Simulation summary

r2SCAN meta-GGA gives W4SiB [P4/mcc, No. 124] a W-5d N(E_F) per eV per W atom of 0.63, a Si-3p N(E_F) per eV per Si atom of 0.069 and a B-2p N(E_F) per eV per B atom of 0.073.